According to PW91, monoclinic Mg₂Br₃Cl [Cm] (remark: doubtful: it includes the strain energy of another functional's geometry) has a formation energy referenced to the P3̄m1 phases of MgBr₂ and MgCl₂ of 4.419 meV atom⁻¹.